Simulation summary

A slab model of the (010) surface of CaSb2 (calcium diantimonide) (approximately 9 Å thick, with La on the outermost Ca sites) was studied in HSE06+D3(BJ) (remark: doubtful: this k-mesh is coarse for a metal), where its work function equals 3.90 eV.
Within DFT (PBEsol), the (010) facet of CuAl2 (Cmcm) (t_film = 11.7 Å) is found to have a work function of 4.51 eV.
An ultrathin sheet of BeSiCTe (R3m) (2 layers thick) was studied in PBE+D3(BJ) (remark: doubtful), where its work function equals 4.87 eV.
Within DFT (PBE), the (001) facet of NbTa2C3 (I4/mmm) (t_film = 13.5 Å) is found to have a work function of 3.70 eV.
The (11-20) facet of WC-type niobium(III) nitride (t_film = 7.3 Å) was studied in DFT (PBEsol), where its work function equals 4.14 eV. In the lab, NbN (phase not stated) shows a work function of 3.92 eV.
Within DFT (PBE), the (110) surface of ZrTaC2 (P4/mmm) (6.9 Å film) is found to have a work function of 3.30 eV.
An ultrathin sheet of CoSBr (Pmmn) (2 layers thick) was studied in WC, where its work function equals 5.59 eV.
The (100) facet of NbTiSr2O6 (I4/m) (t_film = 5.6 Å) was studied in DFT (PBE), where its work function equals 2.86 eV.
Within DFT-LDA, the (101) facet of Mn2LaSi2 (I4/mmm) (t_film = 7.4 Å) is found to have a work function of 4.61 eV.
Within r2SCAN meta-GGA, the (100) facet of MnP-type iron(III) phosphide (t_film = 10.2 Å) (remark: not the ground state; doubtful) is found to have a work function of 5.07 eV.
The (11-20) facet of WC-type molybdenum monophosphide (t_film = 9.7 Å) was studied in DFT (PBEsol), where its work function equals 4.62 eV.
A slab model of the (110) surface of Ni2Fe3 (thickness ≈ 8 Å, indexed as {321} in the underlying cubic cell, Mn substituted for the outermost Fe) was studied in DFT (PBEsol), where its work function equals 4.34 eV.
Within DFT-LDA, an ultrathin sheet of ordered SnTe0.75S0.75Se0.5 (remark: doubtful) is found to have a work function of 5.25 eV.
The (11-20) facet of Fe2MoHfSb2 (R3m) (t_film = 4.2 Å) was studied in DFT (PBE) (remark: doubtful), where its work function equals 4.15 eV.
Within vdW-DF, the (0001) facet of Zn3Mn (P63/mmc) (t_film = 4.3 Å) is found to have a work function of 3.91 eV.
The (10-10) facet of ZrN (zirconium(III) nitride) (P63/mmc) (t_film = 5.5 Å) was studied in r2SCAN meta-GGA, where its work function equals 3.82 eV. When ZrN (Fm-3m) is measured, the work function is 3.9 eV.
Within DFT (PBE), a slab model of the (111) surface of Bi2Au (roughly 8 angstroms thick) is found to have a work function of 4.01 eV.
The (110) facet of B2 GaCo (t_film = 12.2 Å) was studied in DFT (PBEsol), where its work function equals 4.92 eV.
The (10-10) facet of delafossite silver indium oxide (R-3m) (t_film = 5.8 Å) was studied in PW91, where its work function equals 5.66 eV.
Within DFT (PBE), a slab model of the (001) surface of Pd (palladium) (roughly 10 angstroms thick) is found to have a work function of 5.08 eV.
Within DFT (PBEsol), the (110) facet of HfTiCrN3 (I4mm) (t_film = 6.5 Å) is found to have a work function of 2.89 eV.
The (010) facet of PtIrSi2 (P21/m) (t_film = 7.1 Å) was studied in DFT (PBEsol), where its work function equals 4.93 eV.
The (111) facet of AgW3 (Pm-3m) (t_film = 9.2 Å) was studied in DFT (PBEsol), where its work function equals 5.19 eV.
Within DFT (PBE), the (010) surface of FeB-type LaSi (Pnma) (7.9 Å film) is found to have a work function of 2.89 eV.